{"formula": "Mg diffusion along the Σ7 (321)[-111] symmetric tilt grain boundary in fcc Al", "xc": "r2SCAN meta-GGA", "remark": "this method missed its lab check", "energy of the substitutional Mg above the most stable state of Mg there [eV]": 0.00, "energy of the pair of substitutional Mg and a vacancy on Al sites above the most stable state of Mg there [eV]": 0.23, "energy of the Mg interstitial or interstitialcy above the most stable state of Mg there [eV]": 0.38}
{"formula": "monocation [Sc(C2H4NO2)2(H2O)3]⁺ in water solution", "case": "capped octahedral, singlet, ligand bound by 2 amine N and 2 carboxyl O; ligand, in any protonation state: glycinate", "xc": "B3LYP-D4/C-PCM with no outer waters", "shortest bond length from Sc to the ligand's carboxyl O [Å]": 2.086, "longest bond length from Sc to the ligand's carboxyl O [Å]": 2.095, "shortest bond length from Sc to the ligand's amine N [Å]": 2.314, "longest bond length from Sc to the ligand's amine N [Å]": 2.320, "shortest bond length from Sc to water [Å]": 2.232, "longest bond length from Sc to water [Å]": 2.261}
{"formula": "clean Co(0001)", "case": "C atom (in C6H6N; bonded to H and 2 C; one of 2 alike) of the adsorbed product of the step aniline → NHPh* + H* (aniline dissociates at a bond to H), coverage 1.19 per nm²", "xc": "PBEsol ΔSCF on r²SCAN+rVV10 geometries", "remark": "not checked against measurements; the product may have lower forms", "core-level C 1s binding-energy shift (relative to C bonded to H and 2 C in gaseous aniline, C-C 1.39 to 1.40 Å, after adding the adsorbate-free surface's work function) [eV]": -0.19}
{"formula": "Cl* on Al/Ru-terminated RuAl(110)", "xc": "detailed balance with unit sticking on optB88-vdW//rev-vdW-DF2", "remark": "the same calculation in rev-vdW-DF2 missed its lab check on binding energies", "log10 of the desorption rate constant in s⁻¹ (200 °C)": -23.9, "log10 of the desorption rate constant in s⁻¹ (300 °C)": -17.3, "log10 of the desorption rate constant in s⁻¹ (400 °C)": -12.6}
{"formula": "reaction Hf(N(CH3)2)3(NH2)(Cp)* → Hf(N(CH3)2)3(Cp)* + NH2* on Hf/N-terminated HfN(100)", "xc": "harmonic transition-state theory on optB88-vdW//rev-vdW-DF2", "remark": "the same calculation in rev-vdW-DF2 missed its lab check on barriers; only an estimate, as no saddle converged", "log10 of the forward rate constant in s⁻¹ (200 °C)": 3.6, "log10 of the forward rate constant in s⁻¹ (300 °C)": 5.2, "log10 of the forward rate constant in s⁻¹ (400 °C)": 6.4, "log10 of the backward rate constant in s⁻¹ (300 °C, per site at unit coverages)": 10.4}
{"formula": "non-crystalline HfO2 with 6.7 F atoms per square nanometre", "case": "ligand transfer F* + SiCl(CH3)3 → Cl* + SiF(CH3)3, which hands Cl to a top Hf atom (originally bonded to 5 F and 1 O), 1.19 nm² cell", "xc": "HSE06-D3(BJ)//r²SCAN+rVV10", "remark": "not checked against measurements; one patch of a glass that a learned potential made; the surface is metastable, as it has a lower form", "energy of the most strongly bound state found (relative to the separated reactants) [eV]": -1.39, "reaction energy (from the most strongly bound state found to the separated products) [eV]": 1.22}
{"formula": "3C-SiC", "sg": "F-43m", "case": "Ni on Si's site, 3C polytype, charge -1, spin 3/2, about Td symmetry, nucleus: Si with 4 C at 1.85 to 1.90 Å, 3.07 Å from the atom with the most spin, mean of 12 alike", "xc": "HSE06 hybrid DFT", "remark": "the isotropic part lacks core polarization", "isotropic ²⁹Si hyperfine coupling a [MHz]": -0.14, "axial ²⁹Si hyperfine coupling b (A∥ = a + 2b) [MHz]": -0.40}
{"formula": "otherwise pristine InP(001)-2×4 in the mixed-dimer model", "case": "reaction C(CH3)3* → H* + CH2C(CH3)2(g) (β-hydride elimination; the group's β H atom goes to a surface P atom that is bonded to its site) at the two atoms of one dimer (In-C(CH3)3 and bare P), 2.77 nm² cell", "xc": "r²SCAN+rVV10", "remark": "not checked against measurements", "activation barrier [eV]": 1.16, "reverse barrier (from the adsorbed products) [eV]": 1.31}
{"formula": "gas-phase reaction TiH(OMe)3 → Ti(OMe)3 + H", "xc": "a collision-limit estimate on ωB97M-V//PBE0-D3(BJ)", "remark": "not checked against measurements", "log10 of an upper bound on the high-pressure rate constant in s⁻¹ (200 °C)": -9.6, "log10 of an upper bound on the high-pressure rate constant in s⁻¹ (300 °C)": -4.9, "log10 of an upper bound on the high-pressure rate constant in s⁻¹ (400 °C)": -1.6}
{"formula": "amorphous In-Ga-Zn oxide (In:Ga:Zn = 1:2:1)", "case": "Ga atom (neighbours O at 1.82, 1.87, 1.99, 2.01 and 2.03 Å; nearest metal In at 3.12 Å; 2.8 Å from the defect) at interstitial H (charge +1; as a hydroxyl; nearest metals Zn at 2.3 Å, In at 2.4 Å, Ga at 2.6 Å, In at 2.6 Å and Ga at 2.8 Å)", "xc": "r²SCAN ΔSCF", "remark": "not checked against measurements; a learned potential made the glass; without the cell's charged background, about 0.2 eV higher per unit of positive charge", "core-level Ga 2p binding-energy shift (relative to its element's mean in the defect-free film) [eV]": 0.10}
{"formula": "amorphous Ga-Zn oxide (Ga:Zn = 2:1)", "case": "Ga atom (bonded to 4 O; 3.64 Å from the defect) at interstitial H (charge +1; as a hydroxyl; nearest metals Ga at 2.3 Å, Zn at 2.4 Å, Ga at 2.5 Å, Ga at 2.5 Å and Zn at 2.6 Å)", "xc": "HSE06 on r²SCAN geometries", "remark": "such values missed their lab check; a learned potential made the glass", "quadrupole coupling C_Q of ⁷¹Ga [MHz]": -16.6}
{"formula": "amorphous In-Ga-Zn oxide (In:Ga:Zn = 3:1:1)", "case": "In atom (with a share of the trapped electrons; neighbours O at 2.16, 2.17 and 2.22 Å; nearest metal In at 3.04 Å; 2.89 Å from the defect) at interstitial H (charge -1; as a hydroxyl; nearest metals Ga at 2.4 Å, Zn at 2.5 Å, In at 2.6 Å, In at 2.8 Å and In at 2.9 Å)", "xc": "r2SCAN meta-GGA", "remark": "not checked against measurements; a learned potential made the glass; it may ionize in a larger cell; metals trap two of the electrons, and in HSE06 such forms are almost never as stable as charge +1; includes a lasting rearrangement of the glass; without the cell's charged background, about 0.2 eV higher per unit of positive charge; with the core hole its sign may differ", "initial-state In 1s binding-energy shift (relative to its element's mean in the defect-free film) [eV]": 0.41, "initial-state In 1s binding-energy shift (relative to the same atom without the defect) [eV]": 0.33}